Within r²SCAN+rVV10//rev-vdW-DF2, the CCHCHCHCCC* + O* → CCCHCHCCC* + OH* step on the (110) surface of Mo (remark: not checked against measurements) is found to have a reaction energy (each species adsorbed separately) of 0.54 eV.
Within optB88-vdW//rev-vdW-DF2, cyclo[C(CH2CH3)CCHCHCH]* + O* → cyclo[C(CHCH3)CCHCHCH]* + OH* on Ru(10-15) (remark: not checked against measurements) is found to have a reaction energy (each species adsorbed separately) of 0.09 eV.
Within HSE06-D3(BJ)//r²SCAN+rVV10, the reaction [C4H10O3P]* + Ru(tmm)(CO)3 → [C4H10O3P]Ru(tmm)(CO)2* + CO (Ru(tmm)(CO)3 = tricarbonyl(trimethylenemethane)ruthenium) at a full inhibitor layer of butylphosphonic acid (bound by BuPO3H2 + OH* → PC4H10O3* + H2O; 0.7 per nm²) on methyl-terminated amorphous SiO2 with residual OH (2.8 Si-CH3 and 1.4 OH per nm²), a model of SiOCH (1.45 nm² periodic slab model) (remark: not checked against measurements; one patch of a glass that a learned potential made; the slab may have a lower form) is found to have a reaction energy (from the separated reactants to the adsorbed products) of 0.92 eV and a reaction energy (from the separated reactants to the separated products) of 1.00 eV.